First-principles data

crystal; space group; method; remark; result
In2TiF6; P-3m1; r2SCAN+U; elastically unstable; "stiffness coefficient c11 23.3 GPa; stiffness coefficient c12 33.9 GPa; stiffness coefficient c13 15.0 GPa; stiffness coefficient c33 38.2 GPa; stiffness coefficient c44 13.6 GPa; stiffness coefficient c14 -0.1 GPa"
Zr3SnB; Cmcm; r²SCAN; -; "CIE L* 73; color coordinate a* 1; CIELAB b* 1; chroma C* 2"
orthorhombic MnSiON; #29; r²SCAN; -; total magnetic moment per atom 0.0 μB per atom
tetragonal Zn2Rh2CoFeTa2; #115; r²SCAN; -; "tantalum electric field gradient (V_zz) 1.79 ×10²¹ V/m²; η of the EFG at Ta 0.82; absolute value of eQV_zz/h at the tantalum nucleus 137 MHz; position of the highest-frequency peak in the tantalum NQR spectrum 27.2 MHz; iron electric field gradient (V_zz) -1.39 ×10²¹ V/m²; η of the EFG at Fe 0.00"
orthorhombic BiRhBaSb; #63; r2SCAN+rVV10; -; volume 28 A^3/atom
orthorhombic NbTi4B6; #65; r²SCAN; -; "ε′(633 nm) 3.9; Im(ε) at 633 nm 20"
Ca6AgIn2; P-3m1; r²SCAN; -; "Fermi-level DOS projected onto Ca 3d orbitals (per eV per Ca atom) 0.15; Fermi-level DOS projected onto Ag 4d orbitals (per eV per Ag atom) 0.007; Fermi-level DOS projected onto In 5s orbitals (per eV per In atom) 0.004; Fermi-level DOS projected onto In 5p orbitals (per eV per In atom) 0.085"
trigonal Ag2PtMg6; #164; r²SCAN; -; calculated E_gap 0.0 eV
Mg3Pd2In2; R-3m; r²SCAN; -; "Pd 4d orbital occupancy per atom 9.5; barycentre of the filled part of the Pd 4d band referenced to the Fermi energy -3.41 eV; In 5s orbital occupancy per atom 1.4; barycentre of the filled part of the In 5s band referenced to the Fermi energy -5.91 eV; In 5p orbital occupancy per atom 2.9; barycentre of the filled part of the In 5p band referenced to the Fermi energy -2.76 eV"
trigonal Pu2CrBa3O9; #164; r²SCAN; -; "Cr-projected spin moment magnitude from a calculation with spin-orbit coupling 2.40 Bohr magnetons; spin contribution to the total magnetic moment with SOC 3.68 μB per formula unit"
hexagonal Ga3IrSc3Si2; #189; r²SCAN; -; "R at λ = 450 nm 53 %; R at λ = 550 nm 49 %; R at λ = 633 nm 49 %; R at λ = 650 nm 49 %"
triclinic C7H12Cl2O; #2; r2SCAN+rVV10; -; E_form -0.3 eV atom⁻¹
monoclinic Ga3CuTi2; #8; r²SCAN; -; "absorptive part of the interband relative permittivity at 3 eV 15; absorptive part of the interband relative permittivity at 5 eV 19"
SrRuOsP2; I-4m2; r²SCAN; -; "strontium electric field gradient (V_zz) -4.79 ×10²¹ V/m²; η of the EFG at Sr 0.00; absolute value of eQV_zz/h at the strontium nucleus 35.4 MHz; position of the highest-frequency peak in the strontium NQR spectrum 5.89 MHz; ruthenium electric field gradient (V_zz) 6.75 ×10²¹ V/m²; η of the EFG at Ru 0.00"
orthorhombic Al5PtNiSr; #44; r²SCAN; -; "ħω_p (intraband, unscreened) 4.69 eV; unscreened plasma energy (minimum over polarisation directions) 4.18 eV; energy of the lowest-lying plasmon 14.68 eV; plasmonic quality factor −ε_1/ε_2 at 633 nm 0.13; solar-weighted absorptance of an optically thick sample 40 %; daylight transmission at 10 nm thickness 27 %"
orthorhombic CoFe2CrP2; #26; r²SCAN; -; "Fermi-level DOS projected onto Cr 3d orbitals (per eV per Cr atom) 0.47; Fermi-level DOS projected onto Fe 3d orbitals (per eV per Fe atom) 0.65; Fermi-level DOS projected onto Co 3d orbitals (per eV per Co atom) 0.50; Fermi-level DOS projected onto P 3p orbitals (per eV per P atom) 0.088"